DFT results

| Crystal | Symmetry | System | Theory | Result | lab value |
|---|---|---|---|---|---|
| monoclinic ZrVO₄ | C2/m | Va_{O}⁰ defect (site 1 of 4), 36 atoms/cell | HSE06 | calculated widest gap near the Fermi level 2.116 eV; calculated gap between filled and empty levels 2.116 eV; net spin moment of the cell 8 μB; largest spin moment on one atom 1.548 μB | - |
| CdI2-type HfS₂ | - | Pt_{Hf} defect, 1 out of 9 | DSH | calculated widest gap near the Fermi level 2.132 eV; calculated gap between filled and empty levels 2.132 eV | HfS2 (P-3m1): band gap = 1.96 eV (n-type) |
| Zn6S5Te | C2 | neutral S vacancy (site 3 of 3), 36-atom cell | DD-r²SCANH+SOC | calculated widest gap near the Fermi level 3.251 eV; calculated gap between filled and empty levels 3.251 eV | - |
| half-Heusler TiPtGe | F-43m | Cr substituting for Ge, 1 in 8 | HSE06 | calculated widest gap near the Fermi level 0.342 eV; calculated gap between filled and empty levels 0.342 eV; net spin moment of the cell 2 μB; largest spin moment on one atom 3.455 μB | - |